Computed values

[PET-MAD-S 1.6 (machine-learned potential)] rhombohedral AgI6InNaY (R3), under biaxial strain of +2% in the (0001) plane: lowest optical phonon frequency at Γ (imaginary shown as negative) = 30.27 cm⁻¹
[r²SCAN] AlBN2 (R3m), +2% biaxial strain in the (0001) plane: lowest optical phonon frequency at Γ (imaginary shown as negative) = 314.5 cm⁻¹
[rev-vdW-DF2] rhombohedral As2TeZn (R3m): lowest optical phonon frequency at Γ (imaginary shown as negative) = 49.10 cm⁻¹
[r²SCAN] Ca2La2CuAgP4 (Cm): lowest optical phonon frequency at Γ (imaginary shown as negative) = 70.45 cm⁻¹
[PBEsol] Y2PtCu (Amm2): lowest optical phonon frequency at Γ (imaginary shown as negative) = 99.89 cm⁻¹, electron-phonon mass enhancement parameter λ = 0.266, average distance an electron travels between collisions at 300 K = 8.312 nm
[PET-OMat-S (machine-learned potential)] tetragonal Mg2ScZn (P4mm): lowest optical phonon frequency at Γ (imaginary shown as negative) = 136.3 cm⁻¹
[PET-OMat-S+D3(BJ) (machine-learned potential)] rhombohedral As4Ga3In2Sb (R3m): lowest optical phonon frequency at Γ (imaginary shown as negative) = 29.04 cm⁻¹
[PBEsol] tetragonal BeGe2HgP4 (I-4): lowest optical phonon frequency at Γ (imaginary shown as negative) = 72.69 cm⁻¹
[r²SCAN] orthorhombic Co4TaW (Cmmm), at the lattice parameters of TaWMo4 (remark: doubtful): lowest optical phonon frequency at Γ (imaginary shown as negative) = 81.30 cm⁻¹
[PBEsol] orthorhombic AlO8ScTa2 (Imm2): lowest optical phonon frequency at Γ (imaginary shown as negative) = 80.79 cm⁻¹, relative permittivity εr (electronic contribution, averaged over directions) = 5.019, κl,avg (300 K) = 8.051 W/(m K), mean κ_lat of the monoisotopic crystal at T = 300 K = 8.053 W/(m K), directionally averaged long-wavelength refractive index = 2.240
[r²SCAN] triclinic Cu2Hg2S5Sc2Te (P1): lowest optical phonon frequency at Γ (imaginary shown as negative) = 27.72 cm⁻¹
[MACE-MPA-0 (machine-learned potential)] rhombohedral silver aluminum ditelluride (R-3m): lowest optical phonon frequency at Γ (imaginary shown as negative) = 49.51 cm⁻¹
[r²SCAN] trigonal F6GeLiTl (P312): lowest optical phonon frequency at Γ (imaginary shown as negative) = 49.92 cm⁻¹
[r²SCAN] rhombohedral As2Ga3In2P3 (R3m), under biaxial strain of +1% in the (11-20) plane: lowest optical phonon frequency at Γ (imaginary shown as negative) = 40.23 cm⁻¹
[rVV10] trigonal S5SeSn2Zr (P3m1): lowest optical phonon frequency at Γ (imaginary shown as negative) = 21.61 cm⁻¹
[BEEF-vdW] tetragonal MgNb2Sc (P4/mmm): lowest optical phonon frequency at Γ (imaginary shown as negative) = 145.8 cm⁻¹